Q: What does RPBE ΔSCF on r2SCAN+rVV10 geometries give for a Cl atom (bonded to 3 W of the surface; one of 3 alike) of reacted Si(nPr)Cl3 (split into C3H7Si (on W) and 3 × Cl (on W)) on W(110) (clean surface) (adsorbed at a surface density of 0.88 × 10¹⁴ per cm²) (remark: not checked against measurements; other products may be lower)?
A: The core-level Cl 2p3/2 binding-energy shift (relative to Cl bonded to Si in gaseous Si(nPr)Cl3, after adding the adsorbate-free surface's work function) is -1.69 eV.

Task: estimate the r2SCAN ΔSCF on r2SCAN+rVV10 geometries result for a Cl atom (bonded to Al; accepting an H bond from O) of intact adsorbed AlMe2Cl on OH-terminated amorphous SiO2 (4.1 OH nm⁻²) (adsorbed at a surface density of 0.69 × 10¹⁴ per cm²) (remark: not checked against measurements; one small patch, and a learned potential made the glass; the surface is metastable, as it has a lower form).
Answer: core-level Cl 2p3/2 binding-energy shift (relative to Cl bonded to Al in gaseous AlMe2Cl) -1.06 eV, initial-state part of the Cl 2p3/2 shift (relative to Cl bonded to Al in gaseous AlMe2Cl) -0.26 eV and final-state (screening) part of the Cl 2p3/2 shift (relative to Cl bonded to Al in gaseous AlMe2Cl) -0.80 eV